At the RPBE//r²SCAN+rVV10 level, the reaction Sc(OCH3)* + F* + CH3OH(g) → Sc(OCH3)2* + HF(g) at a top Sc atom (originally bonded to 6 F) on ScF3(100) at its sixfold site (1.62 nm² cell) (remark: not checked against measurements) shows a reaction energy ΔE for taking up the ligand of 0.76 eV. According to ωB97M-V//r²SCAN+rVV10, the reaction Hf(py)* + pyridine(g) → Hf(py)2* (py = pyridine) at a top Hf atom (originally bonded to 6 F; already out on the surface, 6.3 Å from its lattice site) on fluorinated m-HfO2(-111) with 18.3 F/nm² (reconstructed surface, 1.31 nm² cell) (remark: not checked against measurements; crowded by its periodic images; the surface has many rebuilt forms, and lower ones may exist; the surface is metastable, as it has a lower form) has a reaction energy ΔE for taking up the ligand of -1.81 eV. At the r²SCAN+rVV10 level, the reaction Hf* + F* + HCOOH(g) → Hf(HCOO)* + HF(g) at a top Hf atom (originally bonded to 6 F) on amorphous form of HfOF2 (1.39 nm² slab cell) (remark: not checked against measurements; one site of one small amorphous model) shows a reaction energy ΔE for taking up the ligand of -0.35 eV.